Simulation summary

Task: estimate the PET-OMAD-S+D3(BJ) (machine-learned potential) result for a neutral gallium antisite on the copper site in chalcopyrite GaCuSe2 (32-atom simulation cell, with respect to the elemental phases).
Answer: defect formation enthalpy ΔHf 1.2 eV

Q: What does GGA-PBEsol give for a neutral zinc vacancy in ZnCdMg2O4 (No. 166) (32-atom simulation cell, with respect to the elemental phases)?
A: The defect formation enthalpy ΔHf is 5.3 eV.